Computed values

r2SCAN predicts that Sb substituting for Sn (5-fold site) in SrRh2Sn2 [Cmme] (1 in 12) has a density of electronic states g(E) within roughly 0.4 eV on either side of the Fermi level of 0.575 states/eV per atom.
AM05 gives Al$_2$CuNiPt$_2$Ti$_2$ [P$\bar{4}$m2, tetragonal] a density of electronic states g(E) within roughly 0.4 eV on either side of the Fermi level of 0.625 states/eV per atom.
HSEsol+SOC gives the indium bismuth oxide In$_2$BiO$_5$ [C2/c, monoclinic] (remark: doubtful: the cell's symmetry or starting geometry may have kept it from a lower structure) a density of electronic states g(E) within roughly 0.4 eV on either side of the Fermi level of 0.199 states/eV per atom.
PBEsol gives a neutral Zr-on-Hf antisite defect (Zr$_\text{Hf}$) in hafnium zirconium carbide Hf$_2$Zr$_2$C$_3$ [P$\bar{1}$, triclinic] (supercell of 28 atoms) a density of electronic states g(E) within roughly 0.4 eV on either side of the Fermi level of 0.338 states/eV per atom.
r2SCAN gives La$_3$PSe$_2$ [P$\bar{3}$m1, trigonal] a density of electronic states g(E) within roughly 0.4 eV on either side of the Fermi level of 0.511 states/eV per atom.
optB86b-vdW predicts that Ir substituting for Ta in TaSi2 [P3212] (1 in 9) has a density of electronic states g(E) within roughly 0.4 eV on either side of the Fermi level of 0.278 states/eV per atom.
PBEsol predicts that the neutral Mo vacancy (V$_\text{Mo}$) in intermetallic MoCo$_2$Ni [I4/mmm, tetragonal] (supercell of 32 atoms) has a density of electronic states g(E) within roughly 0.4 eV on either side of the Fermi level of 1.226 states/eV per atom, a near-E$_F$ spin polarization of -24.34 %, a M$_{tot}$ per cell of 10.27 μ_B and a largest single-site spin moment (m$_{max}$) of 0.929 μ_B.
r2SCAN+D3(BJ)-ATM predicts that In at the Pt position (In$_\text{Pt}$) (next to 6 Te) in mitrofanovite Pt$_3$Te$_4$ (substituted fraction x = 1/12) has a density of electronic states g(E) within roughly 0.4 eV on either side of the Fermi level of 0.365 states/eV per atom.
HSE06 predicts that In at the Si position (In$_\text{Si}$) in Mn5Si3-type pentaniobium trisilicide (substituted fraction x = 1/12) (remark: doubtful: the average over energy may be far from the value at the Fermi level itself, and can even change the other way) has a density of electronic states g(E) within roughly 0.4 eV on either side of the Fermi level of 0.413 states/eV per atom.
HSE06 gives Cd at the Ga position (Cd$_\text{Ga}$) in intermetallic Hf$_4$ZnGa [P4/mcc, tetragonal] (substituted fraction x = 1/4) a density of electronic states g(E) within roughly 0.4 eV on either side of the Fermi level of 0.665 states/eV per atom.
PBEsol gives Nb$_8$B$_3$C [C2/m, monoclinic] a density of electronic states g(E) within roughly 0.4 eV on either side of the Fermi level of 0.700 states/eV per atom and a mixing energy relative to Nb$_2$C and Nb$_2$B in the Pnnm structure of -3.520 meV/atom.
r2SCAN predicts that a neutral Ta-on-Nb antisite defect (Ta$_\text{Nb}$) in intermetallic TiTaNb$_2$Co$_8$ [P$\bar{4}$m2, tetragonal] (supercell of 24 atoms) has a density of electronic states g(E) within roughly 0.4 eV on either side of the Fermi level of 1.085 states/eV per atom, a near-E$_F$ spin polarization of 1.18 %, a M$_{tot}$ per cell of 23.4 μ_B and a largest single-site spin moment (m$_{max}$) of 1.571 μ_B.